Computed values

r²SCAN molecular dynamics gives the recoil ejection of F from the surface of (2×1)-reconstructed Si0.5Ge0.5(100) surface with one H bonded to each dimer atom and 1.6 HF per nm² added afterward (kick along the outward normal to the F atom, which has 1 F-Si bond to the surface and lies 0.23 Å below the highest atom, 1.22 nm² cell at 0 K) (remark: not checked against measurements) a threshold recoil energy of 7.74 eV and a ratio of the threshold recoil energy to the frozen-atom removal energy of 1.23.
r²SCAN molecular dynamics gives the recoil ejection of O from the surface of initially bare TiN(100), then modified (N replaced by O: 8.4 per nm²) (kick along the outward normal to the O atom, which has 5 O-Ti bonds to the surface and lies 0.18 Å below the highest atom, 0.71 nm² cell at 0 K) (remark: not checked against measurements) a threshold recoil energy of 9.30 eV and a ratio of the threshold recoil energy to the frozen-atom removal energy of 1.10.
r²SCAN molecular dynamics gives the recoil ejection of H from the surface of α-quartz SiO2(10-10) with 7.6 vicinal silanols per nm² (kick along the outward normal to the H atom, which has 1 H-O bond to the surface and is outermost, 1.31 nm² cell at 0 K) (remark: not checked against measurements) a threshold recoil energy of 7.49 eV and a ratio of the threshold recoil energy to the frozen-atom removal energy of 1.30.
r²SCAN molecular dynamics gives the recoil ejection of F from the surface of initially bare Si(100), with buckled dimers (p(2×2)), then modified (added F: 1.7 per nm²) (kick along the outward normal to the F atom, which has 1 F-Si bond to the surface and is outermost, 1.18 nm² cell at 0 K) (remark: this method missed its lab check on differences between elements' cohesive energies) a threshold recoil energy of 6.68 eV and a ratio of the threshold recoil energy to the frozen-atom removal energy of 1.16.